Calculated properties

According to r²SCAN+rVV10, O substituting for F in Mn2NF (R-3m) (1 in 7) (remark: not the ground state; doubtful) has a ΔE_sub of -0.3 eV.
At the DFT (r2SCAN) level, the (010) surface plane of orthorhombic GaIn2AsSb2 (Imm2, no. 44) (13.5 Å slab) shows an electron affinity χ of 4.5 eV.